Compound & Space group & Functional & Lowest optical phonon at the zone centre (negative if imaginary) [cm⁻¹] \\
\hline
RuS2 & Pnnm, #58 & DFT (PBEsol) & 163.2 \\